Calculated properties

At the DFT (PBEsol) level, H3Cu2O3Cl (#166) (+2.4% biaxial strain in (10-10), no Poisson relaxation) shows a DOS within ~0.4 eV of E_F of 0.408 states/eV per atom, a strain energy per atom of 5.149 meV/atom and an avg. in-plane stress (+ = tension) of 3.628 GPa.
According to DFT (LDA), spinel CuGa2O4 has a DOS within ~0.4 eV of E_F of 0.497 states/eV per atom, a spin polarization ratio near the Fermi energy of -56.78 % and a maximum local spin moment of 0.542 μ_B.
At the DFT (LDA) level, Pt3Fe (#123) (uniaxial [100] strain of +1.6%) shows a DOS within ~0.4 eV of E_F of 1.029 states/eV per atom, a maximum local spin moment of 3.061 μ_B, a strain energy per atom of 2.582 meV/atom and a uniaxial normal stress (compression negative) of 3.805 GPa. When unstrained Pt3Fe (Pm-3m) is measured, the ordered moment is 3.3 μB (for Fe).
According to rev-vdW-DF2, TaMoS2Se2 (#156) has a DOS within ~0.4 eV of E_F of 0.352 states/eV per atom.
At the DFT (PBE) level, Fe2PtNi9 (#123) (uniaxial [100] strain of +1%) shows a DOS within ~0.4 eV of E_F of 1.093 states/eV per atom, a spin polarization ratio near the Fermi energy of -54.40 %, a maximum local spin moment of 2.896 μ_B, a strain energy per atom of 0.553 meV/atom and a uniaxial normal stress (compression negative) of 1.573 GPa.
At the TPSS level, ZrNbO4 (#4) (remark: doubtful) shows a DOS within ~0.4 eV of E_F of 0.401 states/eV per atom.
According to DFT (PBE), ZnCo2Te4 (#227) has a DOS within ~0.4 eV of E_F of 0.506 states/eV per atom.
At the WC level, W2MoS9 (#65) shows a DOS within ~0.4 eV of E_F of 0.604 states/eV per atom.
At the DFT (PBEsol) level, MoAl5 (#182) (uniaxial [0001] strain of +2%) shows a DOS within ~0.4 eV of E_F of 0.206 states/eV per atom, a strain energy per atom of 4.773 meV/atom and a uniaxial normal stress (compression negative) of 4.957 GPa.
At the DFT (PBE) level, HfVZr2S8 (#12) shows a DOS within ~0.4 eV of E_F of 0.307 states/eV per atom, a spin polarization ratio near the Fermi energy of 77.94 % and a maximum local spin moment of 1.006 μ_B.
According to RPBE, La2Pd2ZnSn (Pc) (-2.4% biaxial strain in the (100) plane) has a DOS within ~0.4 eV of E_F of 0.690 states/eV per atom.
At the DFT (LDA) level, Nb3WS8 (Cmmm) (at 6 GPa) shows a DOS within ~0.4 eV of E_F of 0.563 states/eV per atom.
According to DFT (PBEsol), Ba2LaCu3O7 (Pmmm) (remark: doubtful) has a DOS within ~0.4 eV of E_F of 0.365 states/eV per atom.
At the DFT (LDA) level, Si7C4Ge3 (R3m) (at 0.5 GPa) shows a DOS within ~0.4 eV of E_F of 0.239 states/eV per atom.
According to DFT (PBEsol), TaWS2Se2 (#156) (biaxial ε_∥ = +0.5%, (0001) plane) (remark: doubtful) has a DOS within ~0.4 eV of E_F of 0.343 states/eV per atom.
At the DFT (PBE) level, CuInGaO4 (#74) shows a DOS within ~0.4 eV of E_F of 0.455 states/eV per atom, a spin polarization ratio near the Fermi energy of -73.94 % and a maximum local spin moment of 0.595 μ_B.